compound; symmetry; system; functional; remark; surface energy [J/m²]
Cu₂LaO₄Y; P3̄m1; (112̄0) facet, 9.2 Å thick film; DFT (PBEsol); -; 0.82
LaMg₃; P6₃/mmc; (0001) facet, 7.9 Å thick film; HSE06 hybrid DFT; doubtful: it includes the strain energy of another functional's geometry; 0.76
MgZrPdZn; F-43m; (110) surface, 4.6 Å film; DFT (PBEsol); -; 1.50
GeNiV; Pnma; (001) facet, 7.0 Å thick film; OFR2; doubtful: it includes the strain energy of another functional's geometry; 2.15
Au₆Ba₂Sr; P6/mmm; (101̄0) facet, 14.3 Å thick film; DFT (PBEsol); -; 0.76
MoAl; Fd-3m; (001) surface, 9.3 Å film; r2SCAN+SOC; doubtful: it includes the strain energy of another functional's geometry; 2.43
C₄NbTa₂Ti; I4̄m2; (100) facet, 8.8 Å thick film; PET-OMat-S (machine-learned potential); -; 1.25
AgAu₂CuIn; R3m; (112̄0) facet, 4.5 Å thick film; r2SCAN meta-GGA; -; 0.83